Simulation summary

[r2SCAN meta-GGA] LaCr3Sn [P21/m]: net magnetization = 0.03 μ_B/atom
[r2SCAN meta-GGA] ScZn2Ga [Cm]: net magnetization = 0.00 μ_B/atom
[r2SCAN+rVV10] PbZr3O2 [P-4m2] (remark: the magnetic order is undecided): net magnetization = 0.03 μ_B/atom
[r2SCAN+rVV10] Th2COTe [P3m1]: net magnetization = 0.00 μ_B/atom
[r2SCAN meta-GGA] Mg3Be2SiON4 [P3m1]: net magnetization = 0.00 μ_B/atom
[r2SCAN meta-GGA] SrAu5Al2As [Pmmn]: net magnetization = 0.00 μ_B/atom
[r2SCAN meta-GGA] BaNdCo2 [R3m] (remark: 4f moments left out): net magnetization = 0.00 μ_B/atom
[r2SCAN meta-GGA] Zr2AuIn2 [I4/mmm]: net magnetization = 0.00 μ_B/atom
[r2SCAN meta-GGA] BaSnRuO5 [Pbam]: net magnetization = 0.00 μ_B/atom
[r2SCANh] La5Ti4RuO18 [R3]: net magnetization = 0.00 μ_B/atom
[r2SCAN+U+rVV10] Pb2TiO6 [P42/mnm]: net magnetization = 0.00 μ_B/atom
[r2SCAN meta-GGA] TiGaSn [Fddd] (remark: the magnetic order is undecided): net magnetization = 0.26 μ_B/atom
[r2SCAN+U] Cu3B7O13 [F-43c] (remark: the magnetic order is undecided): net magnetization = 0.09 μ_B/atom
[r2SCAN meta-GGA] ThMn2Al2 [I4/mmm]: net magnetization = 0.00 μ_B/atom
[r2SCAN meta-GGA] CaNiAu5As3 [Pmn21]: net magnetization = 0.00 μ_B/atom
[r2SCAN+U] KFeO2 [Pnnm]: net magnetization = 0.00 μ_B/atom